* SmMgCu (P-62m): r²SCAN modulus of rigidity 17 GPa, E-modulus 46 GPa
* ZrTa2O7 (C2/c), H at an interstitial site (H_i): the study of a defect (r²SCAN, against HSE06's band edges) defect formation enthalpy at mid-gap EF under the growth conditions most favourable to the defect -0.06 eV
* ScNiP (Pnma), (100) surface, no spin: r²SCAN electron work function 2.56 eV
* Gd16Si8O37 (P1), neutral Si vacancy (V_Si): r²SCAN change in net magnetic moment per vacancy 0.00 μ_B
* Ni7Cu4Al(120) surface (Pmmm): RPBE E_ads(H) from RPBE -0.58 eV, OH adsorption energy (RPBE) -0.18 eV, E_ads(H) − E_ads(OH) (RPBE) -0.40 eV
* Zr6SiBr8Cl4(001) surface (P-1): r²SCAN γ_surf 0.09 J m⁻²
* Er4BiSb3 (Pm-3m): r²SCAN ΔEf -1.27 eV atom⁻¹
* MgCo10Zn4Si5 (I4/m): r²SCAN ΔEf -0.23 eV atom⁻¹
* CdAl3Sb3Te (Pmm2): r²SCAN bulk modulus K 51 GPa
* AlAsO4 (Cmmm): DD-RSH-CAM with spin-orbit coupling computed DD-RSH-CAM minimum direct gap minus fundamental gap 0.00 eV
* Ba23AgW7TcO48 (F-43m): HSEsol computed Eg 1.89 eV
* CuGeAsTe(001) surface (C2/m): the study of adsorption in HSE06+D4 (starting from r²SCAN's structures) COOH adsorption energy (HSE06+D4) -0.57 eV, HCOO adsorption energy (HSE06+D4) -0.51 eV, E_ads(COOH) − E_ads(HCOO) (HSE06+D4) -0.06 eV
* Ba6Mg20In3 (R-3m): r²SCAN bulk modulus K 28 GPa
* Li3As4O12 (C2/m): r²SCAN+rVV10 ΔEf -1.45 eV atom⁻¹
* NdGaN2 (I-42d): r²SCAN modulus of rigidity 49 GPa, E-modulus 131 GPa
* Cs4NbAlSb4 (I222), H at an interstitial site (H_i): r²SCAN+rVV10, against HSE06's band edges donor ionisation energy (EC − ED) 0.62 eV, defect acceptor level above the valence band edge 0.21 eV, depth of the deepest CTL from the closest band edge 0.21 eV, E_f(H_i⁺, EF = E_VBM) 1.24 eV
* Y5Ru2O12 (C2/m): r²SCAN (on a learned potential's structures, which DFT didn't relax again where its forces were small, with any size correction from that potential's own relaxations) interstitial Cu migration barrier along the lowest-energy path 2.02 eV
* SrSn3Nb8O24 (C2): G₀W₀@r²SCAN, before the exciton computed QP gap Eg (G₀W₀, no e–h interaction) 3.39 eV
* Sc6Ta2C7(001) surface (C2/m): r²SCAN γ_surf 1.57 J m⁻²
* BeCN2 (Pmma): HSE06 computed Eg 3.16 eV
* LuBi3O6 (Cm): r²SCAN+U ΔEf -1.97 eV atom⁻¹
* MgAl4GeN6 (P21): r²SCAN modulus of rigidity 117 GPa, E-modulus 293 GPa
* BaCa2Ru2O7(100) surface (Cmc21): r²SCAN molecular H2O adsorption energy (DFT, r2SCAN) -1.13 eV
* TiInB (P-3m1): r²SCAN volume 14.7 A^3/atom
* Nb6Ni16Ge3As4(11-20) surface (R-3m), NM calculation: r²SCAN γ_surf 1.88 J m⁻²
* Sr3LaAl8Th4O24 (R32), (01-12) surface: r²SCAN+U γ_surf 1.27 J m⁻²
* Hg7In2Se8S2 (P-4): r²SCAN+rVV10 volume 27.5 A^3/atom
* Ga4Al2O9 (C2/m), carriers: electrons: HSE06 minimum vertical separation between the two lowest conduction bands near the CBM (HSE06, up to 5 eV) 0.77 eV
* Ta4BTe8 (Pbam): r²SCAN magnetic moment per atom 0.00 μ_B/atom
* Ti2CBi2 (R-3m): r²SCAN magnetic moment per atom 0.00 μ_B/atom
* Nb2InC MAX phase (P63/mmc): r²SCAN volume 15.8 A^3/atom
* Rb2Si4O9 (P31m): HSE06 computed direct band gap 5.27 eV